First-principles data

| crystal | symmetry | functional | result | measured |
|---|---|---|---|---|
| tin dioxide | P3$_{1}$21 | DFT-PBEsol | density 5.071 g/cm³; mean distance to the nearest neighbour 1.957 Å; lattice constant a 5.228 Å; lattice constant c 6.256 Å; shortest distance from Sn to another atom 1.957 Å | SnO2 (phase not stated): density 6950 kg/m³ (tetragonal) |
| Ca$_{2}$SbF | R$\bar{3}$m | DFT-PBE | density 3.631 g/cm³; mean distance to the nearest neighbour 2.939 Å; lattice constant a 4.503 Å; lattice constant c 17.26 Å; mean distance from the Sb site to its 6 nearest neighbours 3.044 Å | - |
| cubic CsMnF3 | Pm-3m | DFT-PBEsol | density 5.166 g/cm³; mean distance to the nearest neighbour 2.320 Å; lattice constant a 4.285 Å; mean distance from the Cs site to its 12 nearest neighbours 3.030 Å | a = 4.331 Å (cubic perovskite, metastable high-pressure phase) |
| Hf2ZrSnO8 | Pmm2 | DFT-PBEsol | density 8.679 g/cm³; mean distance to the nearest neighbour 2.042 Å; lattice constant a 3.546 Å; lattice constant b 7.176 Å; lattice constant c 5.224 Å; mean distance from the Sn site to its 4 nearest neighbours 2.043 Å | - |
| Sb3B5N8 | P3m1 | PBE+D3(BJ) | density 4.684 g/cm³; mean distance to the nearest neighbour 1.783 Å; lattice constant a 2.752 Å; lattice constant c 28.72 Å; mean distance from the Sb site to its first shell of neighbours 2.160 Å | - |
| hafnium diselenide | Pa$\bar{3}$ | PBE+D3(BJ) | density 7.987 g/cm³; mean distance to the nearest neighbour 2.679 Å; lattice constant a 6.540 Å; shortest distance from Hf to another atom 2.679 Å | HfSe2 (P-3m1): density 7.46 g/cm³ |
| lithium bismuthate | R3 | DFT-PBEsol | density 6.979 g/cm³; mean distance to the nearest neighbour 2.054 Å; lattice constant a 5.442 Å; lattice constant c 29.39 Å | - |
| yttrium molybdenum sulfide (YMo$_{6}$S$_{8}$) | R$\bar{3}$ | DFT (LDA) | density 5.960 g/cm³; mean distance to the nearest neighbour 2.411 Å; lattice constant a 8.901 Å; lattice constant c 11.22 Å; mean distance from the Y site to its 8 nearest neighbours 2.849 Å | a = 9.08, c = 11.25 Å (rhombohedral, hexagonal axes) |